Q: What does optB88-vdW//rev-vdW-DF2 give for NiCl2* dissociation to NiCl* + Cl* on the (100) face of Ni-terminated δ-Ni2Si, axes chosen so that b < a < c, carrying 13.4 Si per nm² (surface cell area 1.05 nm²) (remark: the same calculation in rev-vdW-DF2 missed its lab check on clean surfaces' barriers; the saddle is mainly another motion than the bond's breaking)?
A: The energy of the transition state relative to the gas-phase reactant is -3.37 eV and the energy of the transition state less that on the clean surface, both relative to the gas is 0.18 eV.

Q: What does HSE06 ΔSCF on r2SCAN+rVV10 geometries give for an F atom (bonded to C; one of 7 alike) of intact adsorbed octafluorocyclobutane on clean anatase TiO2(101) (adsorbate coverage of 0.86 per nm²) (remark: not checked against measurements)?
A: The core-level F 1s binding-energy shift (relative to F bonded to C in gaseous C4F8) is -0.46 eV.

Task: estimate the HSE06-D3(BJ)//r2SCAN+rVV10 result for the ligand transfer F* + Si(CH3)3(NMe2) → NMe2* + SiF(CH3)3, which hands NMe2 to a top Sc atom (originally bonded to 5 F) on ScF3(100) slab at its fivefold-coordinated site (1.62 nm² surface cell) (remark: r2SCAN+rVV10 missed its lab check on barriers; the product has a lower form).
Answer: overall barrier (largest rise from any state to a later one, desorption included) 2.46 eV

Q: What does HISS + transition-state theory with a kT/h prefactor give for a non-defective Si-O bond near the SiO2-on-Si0.5Ge0.5(001) interface (Si0.5Ge0.5 strained to Si) (0.6 Å into the Si0.5Ge0.5 from interface 1, total charge 0, reaction: Si-O + HF → Si-F + H-O) (remark: one path at one site in one model; not checked against measurements)?
A: The log10 of the zero-point-corrected forward rate per second (at 125 °C) is 0.1, the log10 of the zero-point-corrected forward rate per second (at 400 °C) is 5.5, the log10 of the zero-point-corrected reverse rate per second (at 125 °C) is 6.9 and the log10 of the zero-point-corrected reverse rate per second (at 400 °C) is 9.6.

Q: What does PBEsol ΔSCF on r2SCAN+rVV10 geometries give for a Cl atom (bonded to Mo, and to La of the surface) of intact adsorbed MoO2Cl2 on bare hexagonal La2O3(0001) (coverage 0.83 per nm²) (remark: its lab check passed, but had no case like this; a little less sure, as it converged slowly)?
A: The core-level Cl 2p3/2 binding energy (from the vacuum level of the adsorbate-free surface, calibrated to one measured line) is 203.22 eV.

Task: estimate the HSE06 hybrid DFT result for an O vacancy with added F near the interface of HfO2/SiO2 on Si(001) (0.1 Å into the amorphous SiO2 from interface 1, the upper (001) face of Si against SiO2) (remark: one site in one model; this method missed its lab check).
Answer: isotropic Si-29 hyperfine coupling of the atom with the most spin (charge state 0) -397.3 MHz

Task: estimate the result of a mean-field microkinetic model on RPBE//rev-vdW-DF2 (worse than guessing on published processes) for thermal ALD of CuAl2 on Al-terminated θ-CuAl2(001) from [Cu(Me-amd)]2, then Al(CH3)3, then H2 (doses: 10 Pa for 2 s then 100 Pa for 10 s then 100 Pa for 10 s, with 5 s purges, Me-amd: N,N'-dimethylacetamidinate) (remark: this model missed its lab check; growth from the precursor alone may be false; the precursor already loosens a ligand as it lands; the model has no sink for the precursor's carbon, so any that stays limits growth; saturation is unsure, as dense layers rebuild the surface; no growth of CuAl2, with solid C favoured; that may be false, as this functional puts deposition too far uphill; the co-reactant alone keeps depositing its own metal; not yet steady).
Answer: net Al growth per cycle (300 °C) 0.011 atoms/nm² and net Cu growth per cycle (300 °C) 0.024 atoms/nm²

Q: What does rev-vdW-DF2 give for SiHI2 adsorbed on Si-terminated C54-TiSi2(111) precovered with 8.8 Br per nm² (1.36 nm² cell) (remark: the surface itself rearranges; the layer rearranges into a lower form than its reference; an adsorbed state may be short-lived; the layer has a lower arrangement that the search missed; the search may have missed a lower arrangement of the layer; may include a further rebuilding of the surface; the layer is metastable)?
A: The net Bader charge on the adsorbate is -0.04 e, the work function change on adsorption is 0.23 eV and the highest harmonic wavenumber of the adsorbate is 2148 cm-1.

Task: estimate the r2SCAN molecular dynamics result for a knocked-on silicon atom in SiC (P63mc) (4H phase, 192-atom simulation cell at 0 K, primary knock-on atom at one of the nonequivalent lattice sites with 4 carbon neighbours, launched roughly 3° from [0001] and 3° from head-on with a bonded atom, its line of flight missing the carbon atom 1.9 Å ahead by 0.1 Å).
Answer: farthest excursion of the struck atom (after a recoil of 35.7 eV) 1.48 Å, farthest excursion of the struck atom (after a recoil of 42.8 eV) 1.68 Å, farthest excursion of the struck atom (after a recoil of 51.4 eV) 1.89 Å, farthest excursion of the struck atom (after a recoil of 56.3 eV) 2.03 Å, farthest excursion of the struck atom (after a recoil of 61.6 eV) 2.44 Å and farthest excursion of the struck atom (after a recoil of 67.5 eV) 5.08 Å

Task: estimate the binary-encounter-Bethe (BEB) theory on G0W0 levels//ωB97X-D3(BJ) result for gaseous WO2(OtBu)2 (name: bis(tert-butoxo)dioxotungsten) (remark: not checked against measurements).
Answer: electron-impact ionization rate coefficient (Maxwellian electrons, kT = 2 eV) 4.4e-16 m³/s, electron-impact ionization rate coefficient (Maxwellian electrons, kT = 3 eV) 4.5e-15 m³/s, electron-impact ionization rate coefficient (Maxwellian electrons, kT = 5 eV) 3.5e-14 m³/s and electron-impact ionization rate coefficient (Maxwellian electrons, kT = 10 eV) 2.1e-13 m³/s

Task: estimate the r2SCAN meta-GGA result for an O vacancy in the interfacial region between Al2O3 and the In-terminated InAs(001) substrate (3.2 Å into the amorphous Al2O3 from interface 2, the lower cation-terminated (001) face of InAs against Al2O3, at a site bonded to 3 Al) (remark: one site in one model; one charge is only metastable; includes a wider rearrangement of the stack; a nearby site is lower; a lower state of another sort isn't counted; a lower structure may be missing; the same calculation in HSE06 missed its lab check).
Answer: transition level above valence band of InAs (+2/+1) 3.16 eV and transition level above valence band of InAs (+2/0) 1.86 eV

Q: What does HISS give for a regular Si–O bond near the SiO2/Al0.25Ga0.75N interface on the polar faces (1.6 Å into the amorphous SiO2 from interface 1, the metal face, (0001), of Al0.25Ga0.75N against SiO2, total charge 0, reaction: Si-O + HF → Si-F + H-O) (remark: one path at one site in one model; may include a change elsewhere in the stack; not checked against measurements)?
A: The forward barrier is 1.65 eV, the reverse barrier is 2.98 eV and the reaction energy (final less initial state) is -1.33 eV.